First-principles data

bare GaSb(110), etch step (*F)2GaF2 → the surface without it + GaF3(g) (GaF3 leaving; once the site has reacted with 3 F2), 1.58 nm² cell by r2SCAN+rVV10 (remark: not checked against measurements; other bonds change too) => ΔE_rxn (to separated products) 1.74 eV
reaction Al(CH3CH(CH2)CH3)(Me-amd)* → Al(Me-amd)* + CH3CH(CH2)CH3* on Al/Cu-terminated η2-CuAl(001) (axes b < c < a), Me-amd: N,N'-dimethylacetamidinate by optB88-vdW//rev-vdW-DF2 (remark: this method puts whole depositions too far uphill) => surface reaction energy ΔE, each adsorbate in its own cell 0.60 eV
elementary step HfBr4* → HfBr3* + Br* at the Hf/N-terminated (100) surface of HfN by rev-vdW-DF2 (remark: this method puts whole depositions too far uphill) => surface reaction energy ΔE, each adsorbate in its own cell 0.69 eV
elementary step RuO(OH)* → RuO2* + H* at the Al/Ru-terminated (110) surface of RuAl by optB88-vdW//rev-vdW-DF2 (remark: this method puts whole depositions too far uphill) => surface reaction energy ΔE, each adsorbate in its own cell -0.11 eV
the reaction ZrCp2Cl2* + H* → ZrCpCl2* + CpH* on Si-terminated ZrSi2(021) (axes c < a < b) by RPBE//rev-vdW-DF2 (remark: this method puts whole depositions too far uphill) => surface reaction energy ΔE, each adsorbate in its own cell -0.62 eV
the reaction CHC(C)O* → CCO* + CH* on Ir(100) by r2SCAN+rVV10//rev-vdW-DF2 (remark: not checked against measurements) => surface reaction energy ΔE, each adsorbate in its own cell -1.13 eV
Mo(NH3)P(PF3)2* → Mo(NH3)P(PF3)* + PF3* on the Mo/N-terminated β-Mo2N(001) surface by rev-vdW-DF2 (remark: this method puts whole depositions too far uphill) => surface reaction energy ΔE, each adsorbate in its own cell 0.17 eV
glassy Si4O5N2, reaction Si-N + H2 → Si-H + H-N of one molecule with one Si-N bond, minimum from a search over such bonds by PBE0-D3(BJ) on r2SCAN+rVV10 geometries (remark: the same calculation in r2SCAN+rVV10 missed its lab check on reaction energies; a learned potential made the glass) => energy of reaction from the separated gas molecule and glass, negative when energetically favored -1.71 eV